Calculated properties

r2SCAN gives interstitially incorporated Ba in amorphous InGaZnO$_{4}$ (charge: +2, configurational average over supercells) (remark: a learned potential made the glass) a distortion energy of the amorphous matrix at the saddle point for migration of 5.28 eV.